Computed values

crystal & theory & remark & κ$_{AF}$(300 K) [W/m-K] & thermal diffusivity coefficient at 300 K [mm²/s] \\
\hline
melt-quenched amorphous As$_{10}$Se$_{60}$S$_{30}$ & r²SCAN+rVV10 & a learned potential made the glass; this method failed its lab check; its conductivities tend to be low & 0.129 & 0.0994 \\
melt-quenched amorphous Ge$_{40}$Sb$_{29}$Se$_{31}$ & r²SCAN+rVV10 & a learned potential made the glass; this method failed its lab check; its conductivities tend to be low & 0.184 & 0.129 \\
melt-quenched amorphous 55SiO$_2$-39.2MgO-5.8Al$_2$O$_3$ (mol%) & r²SCAN+rVV10 & a learned potential made the glass; this method failed its lab check; its conductivities tend to be low & 1.06 & 0.495 \\
melt-quenched amorphous Hf$_{0.44}$Al$_{0.29}$Si$_{0.17}$Zr$_{0.1}$O$_{1.372}$N$_{0.322}$ & r²SCAN+rVV10 & a learned potential made the glass; this method failed its lab check; its conductivities tend to be low & 0.770 & 0.333 \\